DFT results

HSE06 hybrid DFT predicts that a (11$\bar{2}$0) slab of SrAs [P$\bar{6}$2m] (terminated by 2 Sr over Sr and 6 As, from the bulk band edges) has an E$_{vac}$ − E$_{VBM}$ of 2.26 eV.